DFT results

Calculations on lead dioxide(001) surface (space group No. 58) (8.5 Å film) with HSE06 yield an ionization energy of 7.67 eV. Calculations on the (100) surface of Cs2PdI2Cl4 (space group I4/mmm) (8.0 Å film) with HISS yield an ionization energy of 7.44 eV. With r2SCAN, we obtain for the (110) face of hafnium tungsten oxide (HfWO₄) (space group No. 109) (7.2 Å film) an ionization energy of 4.23 eV. Calculations on a (112̄0) thin film of HgGeS (about 9 Å thick, with Si for the outermost Ge) with HSE06 yield an ionization energy of 5.42 eV. With PBEsol, we obtain for the (010) surface of Mg2Zn2Se3Te (space group Cm) (10.4 Å film) an ionization energy of 5.77 eV. Calculations on a nanosheet of YClBr₂ (space group No. 12) (2 layers) with r²SCAN+D3(BJ) yield an ionization energy of 7.87 eV. With optB86b-vdW, we obtain for the (112̄0) face of yttrium silver selenide (YAgSe₂) (space group No. 164) (12.1 Å film) an ionization energy of 5.47 eV. Calculations on the (112̄0) face of thallium cadmium chromium chloride (TlCdCrCl₆) (space group No. 149) (6.5 Å film) with r2SCAN yield an ionization energy of 7.22 eV.